First-principles data

Compound  Space group  System  Theory  Remark  Result
crystalline Ni(C7H18P2)2 (C7H18P2 SMILES: CP(C)CCCP(C)C)  -  molecular crystal, space group C2/c, 2 formula units per primitive cell  r²SCAN-D4//rev-vdW-DF2  the same calculation in rev-vdW-DF2 missed its lab check on differences between like compounds  static sublimation energy without vibrational contributions 106.6 kJ/mol; heat of sublimation at 298 K (approximated as static energy − 2RT) 101.7 kJ/mol; D4 vdW part of the vibrationless sublimation energy 81.4 kJ/mol
Al2O3 on GaN(0001)  -  N atom (bonded to 3 Ga at 1.84 to 1.87 Å; 2.0 Å from the defect's centre; 4.2 Å into the GaN from the interface at the Ga face (0001) of GaN) at a Ga vacancy (charge +2; spin moment 1 μB; 3.4 Å into the GaN from the interface at the Ga face (0001) of GaN) in a stack  r²SCAN ΔSCF on HSE06 geometries  atoms' shifts narrowly missed their lab check; one small model of the interface; the glass has partly ordered; the mean of any spin-split line; includes a wider rearrangement of the stack; atoms move off their sites; not converged with the cell's size  ΔEB(N 1s) with respect to the mean EB inside the GaN without the defect -1.23 eV
HCOOH* → COOH* + H* on Ru(10-15) with 2.4 Me-amd per nm²  -  1.69 nm² cell, Me-amd: N,N'-dimethylacetamidinate  rev-vdW-DF2  not checked against measurements  ΔE of reaction with adsorbates at infinite separation -1.02 eV
Al3Zr  I4/mmm  interstitial O next to a vacancy of Al, vacancy on the 4e Al site, D023 structure  RPBE  not checked against measurements  E_f − E_f,min for O sites, Al-rich limit bounded by zero native defect formation energy 2.25 eV; E_f − E_f,min for O sites, Zr-rich limit bounded by zero native defect formation energy 0.67 eV; defect formation energy relative to the lowest-energy O site, with chemical potentials halfway between their extremes 1.08 eV